Calculated properties

DFT (r2SCAN) gives Co substituting for Al in AgCd2AlTe4 (space group I-42m) (1 in 4) a calculated widest band gap in the vicinity of the Fermi level of 0.893 eV and a calculated occupied-unoccupied gap of 0.000 eV. r²SCAN+rVV10 predicts that a (112̄0)-oriented surface of ScMoO₂ (space group R3̄m) (6.0 Å thin film) has a surface energy γ of 0.6 J/m^2. vdW-DF-cx gives a (100)-oriented surface of YInO₃ (space group Pnma) (5.8 Å thin film) (remark: doubtful: it includes the strain energy of another functional's geometry) a surface energy γ of 1.5 J/m^2. hybrid DFT (HSE06) gives a neutral O vacancy (site 2 of 4) in Li3AlGa2O6 (space group Cm) (36-atom cell) a calculated widest band gap in the vicinity of the Fermi level of 2.835 eV and a calculated occupied-unoccupied gap of 2.835 eV. hybrid DFT (HSE06) predicts that a (001)-oriented surface of ZrTa₅Mo₆ (space group Immm) (6.8 Å thin film) has a work function Φ of 4.8 eV. DFT-PBEsol gives CaPdAu (space group C2/m) a D(E) averaged from about 0.4 eV below to about 0.4 eV above EF of 0.359 states/eV per atom. DFT (r2SCAN) gives titanium replacing yttrium (3-fold site) in Y₃InN₂ (space group P6₃/mmc) (1 out of 18) a D(E) averaged from about 0.4 eV below to about 0.4 eV above EF of 0.327 states/eV per atom. PBEsol0 predicts that phosphorus replacing arsenic (site 2 of 6) in InAl₂As₃ (space group P3m1) (1 out of 24) has a calculated widest band gap in the vicinity of the Fermi level of 2.252 eV and a calculated occupied-unoccupied gap of 2.252 eV. hybrid DFT (HSE06) gives the (11-20) surface of HfTiNi2Si2 (space group R3m) (4.0 Å film) an electron affinity (EA) of 3.4 eV. hybrid DFT (HSE06) predicts that Na₃NbSe₄ (space group I4̄3m) has a cell volume per atom of 26 Å^3/atom. vdW-DF-C09 predicts that an ultrathin sheet of ordered InSe₀.₇₅S₀.₂₅ (remark: doubtful) has a harmonic mean of the directional hole effective masses of 4.393 mₑ. WC predicts that a (100)-oriented surface of CaAuIn (space group Pnma) (7.3 Å thin film) (remark: doubtful: it includes the strain energy of another functional's geometry) has a surface energy γ of 1.1 J/m^2. r²SCAN+rVV10 gives iron replacing aluminum in Pt₃Al (space group P4/mbm) (1 out of 8) a D(E) averaged from about 0.4 eV below to about 0.4 eV above EF of 0.531 states/eV per atom, a spin polarisation in the vicinity of the Fermi level of -1.89 %, a total magnetic moment per cell of 4.994 μB and a maximum atom-resolved spin moment of 3.651 μB. PET-OMat-S (machine-learned potential) predicts that Zr₆CoIn₂ (space group P6̄2m) has a cell volume per atom of 22 Å^3/atom. hybrid DFT (HSE06) predicts that tin replacing magnesium in B1 MgO (1 out of 16) (remark: doubtful: it includes the strain energy of another functional's geometry) has a substitution energy of 7.0 eV. DFT-PBEsol predicts that iridium replacing osmium in Li₄OsH₆ (space group R3̄c) (1 out of 4) has a substitution energy of 0.2 eV. DFT (r2SCAN) gives the (11-20) surface of Al4P3As (space group P3m1) (5.8 Å film) a surface energy γ of 1.0 J/m^2. DFT (r2SCAN) predicts that a (100)-oriented surface of Au₄Sn₂Bi₃ (space group C2/m) (11.8 Å thin film) (remark: doubtful) has a D(E) averaged from about 0.2 eV below to about 0.2 eV above EF of 0.326 states/eV per atom. r²SCAN+SOC gives a (001)-oriented surface of ZrPdIn₂ (space group Cmcm) (6.9 Å thin film) a D(E) averaged from about 0.2 eV below to about 0.2 eV above EF of 0.775 states/eV per atom. DFT (r2SCAN) predicts that kesterite Cu₂ZnSiS₄ (space group I4̄) has a harmonic mean of the directional hole effective masses of 1.020 mₑ. HSE06+D3(BJ) gives cobalt replacing tungsten in tungstenite (WS₂) (space group P6₃/mmc) (1 out of 8) a maximum atom-resolved spin moment of 2.118 μB. hybrid DFT (HSE06) gives Al2AsSb (space group I-42d) an E_form of -0.4 eV/atom. r²SCAN+rVV10 predicts that hafnium replacing bismuth in Ca₂BiSbO₆ (space group R3) (1 out of 4) (remark: doubtful: it includes the strain energy of another functional's geometry) has a substitution energy of -5.2 eV. DFT (r2SCAN) gives neutral antisite gallium on the boron sublattice in a sheet of GaBNP (32-atom host supercell, chemical potentials taken from the elemental phases) (remark: doubtful: it includes the strain energy of another functional's geometry) a formation enthalpy of 1.5 eV.